| Compound | Symmetry | System | Theory | Remark | Result |
|---|---|---|---|---|---|
| WMo₂N₃ | P6₃/mmc | -2.4% (0001) biaxial strain | PET-OMat-S (machine-learned potential) | - | energy difference ΔE with respect to the unstrained lattice 25.40 meV/atom; avg. in-plane stress (+ = tension) -17.50 GPa |
| ZrSnS4 | - | sheet, -0.5% biaxial strain in its plane | MACE-MPA-0 (machine-learned potential) | - | energy difference ΔE with respect to the unstrained lattice 0.567 meV/atom; average in-plane stress σ_2D (+ tensile, − compressive) -0.463 N/m |
| Na4AsBr | I4/mmm | -3% biaxial strain in the (001) plane, other dimensions held | LDA | - | energy difference ΔE with respect to the unstrained lattice 8.144 meV/atom; avg. in-plane stress (+ = tension) -1.704 GPa |
| PdSnSb₂ | R3m | [11-20], [1-100] shear strain component = +1.5% | PET-MAD-S 1.6 (machine-learned potential) | - | energy difference ΔE with respect to the unstrained lattice 0.189 meV/atom; σ_shear 0.148 GPa |
| Cd2MnZnTe4 | Cm | +3% uniaxial strain along [100] | SevenNet-0+D3(BJ) (machine-learned potential) | - | energy difference ΔE with respect to the unstrained lattice 3.079 meV/atom; uniaxial stress (tension positive) 1.044 GPa |
| marcasite FeS₂ | - | under biaxial strain of +3% in the (001) plane, other dimensions fixed | LDA | - | energy difference ΔE with respect to the unstrained lattice 28.88 meV/atom; avg. in-plane stress (+ = tension) 11.67 GPa |
| GaAlPAs | Pmm2 | under biaxial strain of +1% in the (001) plane, other dimensions fixed | MACE-MPA-0 (machine-learned potential) | - | energy difference ΔE with respect to the unstrained lattice 2.459 meV/atom; avg. in-plane stress (+ = tension) 1.748 GPa |
| Nb₃Sn | Pm-3m | -1.5% (111) biaxial strain | SevenNet-l3i5 (machine-learned potential) | - | energy difference ΔE with respect to the unstrained lattice 2.595 meV/atom; avg. in-plane stress (+ = tension) -1.538 GPa |
| RuAl₂ | I4/mmm | under uniaxial strain of -1% in the [100] direction | PBE | - | energy difference ΔE with respect to the unstrained lattice 1.105 meV/atom; uniaxial stress (tension positive) -2.346 GPa |
| Sn₂GeSiO₈ | P2/m | +1.5% (001) biaxial strain | PET-MAD-S 1.6 (machine-learned potential) | - | energy difference ΔE with respect to the unstrained lattice 5.195 meV/atom; avg. in-plane stress (+ = tension) 5.353 GPa |
| antiperovskite Ca3SnO | Pm-3m | +3.6% shear strain between [001] and [110] | PBEsol | - | energy difference ΔE with respect to the unstrained lattice 4.773 meV/atom; σ_shear 1.956 GPa |
| FePI | Pmn2₁ | under uniaxial strain of +2% in the [010] direction | PBEsol | - | energy difference ΔE with respect to the unstrained lattice 1.842 meV/atom; uniaxial stress (tension positive) 1.748 GPa |
| InGaSTe | Pm | +1.6% (001) biaxial strain | MACE-MPA-0 (machine-learned potential) | - | energy difference ΔE with respect to the unstrained lattice 0.607 meV/atom; avg. in-plane stress (+ = tension) 0.490 GPa |
| GaAlP₂ | R3m | +3.6% (0001) biaxial strain | PBE | - | energy difference ΔE with respect to the unstrained lattice 29.18 meV/atom; avg. in-plane stress (+ = tension) 5.790 GPa |
| Fe₂CoNi | P-6m2 | -1% (11-20) biaxial strain | MEAM (force field) | - | energy difference ΔE with respect to the unstrained lattice 2.150 meV/atom; avg. in-plane stress (+ = tension) -3.005 GPa |
| PtCo7Ge7Si | Cm | -2% biaxial strain in the (010) plane | PBEsol | - | energy difference ΔE with respect to the unstrained lattice 5.860 meV/atom; avg. in-plane stress (+ = tension) -3.334 GPa |
| Ba₂ZnMoO₆ | Fm-3m | -0.75% (001) biaxial strain | PBEsol | - | energy difference ΔE with respect to the unstrained lattice 0.946 meV/atom; avg. in-plane stress (+ = tension) -1.425 GPa |
| Sn₃S₅Se | P3m1 | -0.75% (0001) biaxial strain | LDA | - | energy difference ΔE with respect to the unstrained lattice 1.148 meV/atom; avg. in-plane stress (+ = tension) -1.140 GPa |
| ScInGa₂O₆ | P-3m1 | under biaxial strain of -3% in the (10-10) plane, other dimensions fixed | PBEsol | - | energy difference ΔE with respect to the unstrained lattice 29.73 meV/atom; avg. in-plane stress (+ = tension) -14.53 GPa |
| Al₂PAs | R3m | +0.5% (0001) biaxial strain | PBEsol | - | energy difference ΔE with respect to the unstrained lattice 0.546 meV/atom; avg. in-plane stress (+ = tension) 0.849 GPa |
| Si2N2O | Cmc21 | -2% uniaxial strain along [100] | PET-OMat-S (machine-learned potential) | - | energy difference ΔE with respect to the unstrained lattice 4.343 meV/atom; uniaxial stress (tension positive) -5.436 GPa |
| Y2GeSiO7 | C2/m | -3% uniaxial strain along [100], other dimensions held | PBEsol | - | energy difference ΔE with respect to the unstrained lattice 9.276 meV/atom; uniaxial stress (tension positive) -7.058 GPa |
| 15R-ZnS | R3m | -1.2% uniaxial strain along [11-20] | PET-OMat-S (machine-learned potential) | - | energy difference ΔE with respect to the unstrained lattice 0.818 meV/atom; uniaxial stress (tension positive) -1.109 GPa |
| In₆Se₅S | - | 2D sheet, in-plane strain: -2.4%, biaxial | PET-MAD-S 1.6 (machine-learned potential) | - | energy difference ΔE with respect to the unstrained lattice 9.699 meV/atom; average in-plane stress σ_2D (+ tensile, − compressive) -1.981 N/m |
| WTe₂ | - | 2D sheet, in-plane strain: -0.5%, biaxial | optB86b-vdW | - | energy difference ΔE with respect to the unstrained lattice 0.663 meV/atom; average in-plane stress σ_2D (+ tensile, − compressive) -0.563 N/m |
| Sr₂TiSnO₆ | I4/m | under uniaxial strain of +0.8% in the [001] direction | rigid-ion Morse (force field) | doubtful | energy difference ΔE with respect to the unstrained lattice 0.496 meV/atom; uniaxial stress (tension positive) 1.502 GPa |
| ZrCuSiAs | P4/nmm | under biaxial strain of +2% in the (001) plane, other dimensions fixed | PET-OMAD-S (machine-learned potential) | - | energy difference ΔE with respect to the unstrained lattice 11.72 meV/atom; avg. in-plane stress (+ = tension) 5.750 GPa |
| Fe₃CoPdNi | Amm2 | under uniaxial strain of -1.5% in the [001] direction | EAM (force field) | - | energy difference ΔE with respect to the unstrained lattice 0.293 meV/atom; uniaxial stress (tension positive) -0.454 GPa |
| 4H-SiC | - | [11-20], [1-100] shear strain component = +3.6% | PBEsol | - | energy difference ΔE with respect to the unstrained lattice 8.019 meV/atom; σ_shear 6.892 GPa |
| InAlN₂ | R-3m | under biaxial strain of +1% in the (0001) plane, other dimensions fixed | WC | - | energy difference ΔE with respect to the unstrained lattice 3.185 meV/atom; avg. in-plane stress (+ = tension) 5.144 GPa |
| Y2AlSi2 | Immm | +4.5% uniaxial strain along [010] | PET-OMAD-S (machine-learned potential) | - | energy difference ΔE with respect to the unstrained lattice 13.79 meV/atom; uniaxial stress (tension positive) 4.767 GPa |
| low quartz (SiO₂) | - | +2.4% (0001) biaxial strain | PBEsol | - | energy difference ΔE with respect to the unstrained lattice 2.506 meV/atom; avg. in-plane stress (+ = tension) 1.641 GPa |